| crystal | space group | functional | remark | result |
|---|---|---|---|---|
| Ti4CoAg | P4/mmm, tetragonal | DFT (r2SCAN) | - | magnetic moment 0.09 μ_B/atom |
| As3PSe6 | Pm, monoclinic | BEEF-vdW | without LO-TO splitting | maximum zone-center phonon frequency (no LO-TO splitting) 336 cm⁻¹ |